First-principles data

[DFT-PBE] (100) cubic Th4C3O surface (space group Pm-3m): surface energy = 0.88 J/m^2